## P_Ti in a-TiSi, mean value over the sites sampled
r2SCAN results
remark: not checked against measurements; a learned potential made the glass; some hops don't start from their lowest state; some hops differ from the host atom's; sites were chosen for an easy hop of the host's atom
vacancy binding energy, Eb, with a neighbouring Ti vacancy (positive if attractive): -0.39 eV

## Zr_Ti in a-Ti38B25N37, mean value over the sites sampled
PBEsol on r2SCAN geometries results
remark: not checked against measurements; a learned potential made the glass; sites were chosen for an easy hop of the host's atom
vacancy binding energy, Eb, with a neighbouring Ti vacancy (positive if attractive): 0.35 eV
ΔE‡ for the hop into a neighboring Ti vacancy: 0.96 eV
Q − Q_self for the vacancy hop, with Ti as the self-diffusing atom (barrier difference less binding): -0.63 eV